With DFT (r2SCAN), we obtain for Ni6Al2B in Fm-3m an average Bader charge of Ni of -0.59 e, an average Bader charge of Al of 1.87 e and an average Bader charge of B of -0.19 e.